Simulation summary

Crystal & Space group & System & Method & Remark & Result \\
\hline
amorphous multicomponent oxide with In, Ga and Zn cations in a mole ratio of 3:1:2 & - & Zn atom (bonded to 4 O; 3.88 Å from the defect) at an O vacancy with one H 2.8 Å away (charge -1; as H on metal; the missing O was bonded to 1 In, 1 Ga and 2 Zn; the metals nearest to the vacant site are Ga at 1.5 Å, In at 1.8 Å, Zn at 2.7 Å, Zn at 2.9 Å and Zn at 3.0 Å) & r2SCAN & not checked against measurements; a learned potential made the glass; it may ionize in a larger cell; metals trap two of the electrons, and in HSE06 such forms are almost never as stable as charge +1; without the cell's charged background, about 0.2 eV higher per unit of positive charge; with the core hole its sign may differ & ΔE$_B$(Zn 1s, initial state) with respect to the pristine-film Zn average -0.12 eV; Zn 1s BE shift (initial state only, same atom, defective minus pristine) -0.20 eV \\
an O vacancy near the interface of amorphous Hf0.5Zr0.5O2 on amorphous SiO2 & - & 5.4 Å into the amorphous SiO2 from interface 1, total charge 0, reaction: Si-Si + H2 → Si-H + H-Si & r2SCAN+rVV10 & one path at one site in one model; not checked against measurements & relative energy of the initial state (zero: separated neutral site and H$_2$ gas molecule) -0.12 eV; transition-state energy, E$_{TS}$, with the bare neutral site and H$_2$ in the gas phase as the energy zero 3.15 eV \\
4H-silicon carbide & P6$_3$mc & defect pair of N replacing C and O replacing C, 4H polytype, charge -1, C1 symmetry, atom: the defect's N, with 3 Si as neighbours & r2SCAN & - & single-atom spring constant k$_{max}$ along the stiffest direction with all other atoms clamped 32.8 eV/Å²; intermediate principal value of the onsite force-constant tensor Φ$_{ii}$ (all other atoms clamped) 28.8 eV/Å²; self-force constant along the softest principal axis with the rest of the lattice frozen 11.0 eV/Å² \\
film of Hf$_{0.5}$Zr$_{0.5}$O$_2$ on SiO$_2$-covered Si(001) & - & O atom (bonded to 1 H at 0.98 Å, 1 Zr at 2.25 Å and 2 Hf at 2.27 Å; bonded to the added H; 4.4 Å into the amorphous Hf0.5Zr0.5O2 from the SiO2/Hf0.5Zr0.5O2 interface nearest the channel's upper face) at interstitial H (charge +1; 4.9 Å into the amorphous Hf0.5Zr0.5O2 from the SiO2/Hf0.5Zr0.5O2 interface nearest the channel's upper face) in a stack & HSE06 ΔSCF & atoms' shifts narrowly missed their lab check; one small model of the interface; a final state kept from drawing electrons into an empty level & O 1s core-level shift relative to the same atom in the defect-free structure 2.30 eV \\
As dangling bond (backed by two Ga) with added OH near the interface of Al2O3 on As-terminated GaAs(001) & - & d = 0.7 Å into GaAs, interface 1: upper As-term. GaAs(001)/Al$_2$O$_3$ & HSE06 & one site in one model; the site was built around H, so may be tight; a lower structure may be missing; the passivant doesn't stay bonded at the defect; the defect moves or rebonds away from this site; not checked against measurements & ΔE$_{rxn}$ for passivation against O$_2$ and H$_2$ molecules at a mid-gap E$_F$ of GaAs (negative exothermic) -3.48 eV; reaction energy for defect + H$_2$O → passivated defect + 1/2 H$_2$ (negative if exothermic), Fermi level at midgap of GaAs -0.87 eV \\
amorphous multicomponent oxide with In, Ga and Zn cations in a mole ratio of 2:3:1 & - & O atom (bonded to 1 In, 1 Ga and 2 Zn; 3.24 Å from the defect) at an O vacancy (charge 0; the missing O was bonded to 1 In, 2 Ga and 1 Zn; nearest metals In at 1.6 Å, Ga at 1.7 Å, Ga at 2.3 Å, Zn at 2.8 Å and Ga at 3.4 Å) & HSE06 on r2SCAN geometries & such values missed their lab check; a learned potential made the glass & nuclear quadrupole coupling constant C_Q of ¹⁷O -1.02 MHz \\
water attack on cluster-modeled MoO$_3$ (MoO$_2$(OH)-OMoO$_2$OH) with Mo-O bond rupture in aqueous solution & - & hydrolysis in pure water, 4 additional explicit water molecules & ωB97M-V/C-PCM//B3LYP-D4 & this method missed its lab check; includes the metal's uptake of water; the metal may hold too few waters; forms with a further bridge, which can be much lower, were left out & ΔG(separated reactants → reactant complex) at 25 °C -21.3 kJ/mol; free energy change from the separate reactants to the Mo-O bond-breaking transition state at 25 °C 13.1 kJ/mol; Gibbs free energy change from the separated reactants to the product complex at 25 °C 11.4 kJ/mol \\
clean m-ZrO$_2$($\bar{1}$11) & - & recoil ejection of O from the surface, highest-lying O (2 O-Zr bonds to the surface) kicked 50° from the outward normal at a random open azimuth, 1.33 nm² in-plane cell, 0 K & r2SCAN molecular dynamics & not checked against measurements; a weaker kick sends it skimming sideways, and might free it in the end & recoil ejection threshold 16.4 eV; ratio of threshold recoil energy to frozen-atom removal energy 1.74 \\